Ti₃MoRh₂ in P4/mmm, on the lattice of Ti3MoCu2 by SG4 → DOS near EF (about ±0.2 eV) 0.698 states/eV per atom
Sc₂N in R-3m by SCAN+rVV10 → ΔEf -1.47 eV/atom
CdIn2S4 in I-42m, +1.5% shear strain between [001] and [100] by r2SCAN meta-GGA (remark: without LO-TO splitting) → top zone-centre optical mode 326 cm-1; vs expt.: unstrained CdIn2S4 (spinel, Fd-3m): highest zone-centre phonon = 366 cm⁻¹ (single crystal, Raman, A1g mode)
Ge3P4 in P31c by rev-vdW-DF2 → calculated E_gap 0.61 eV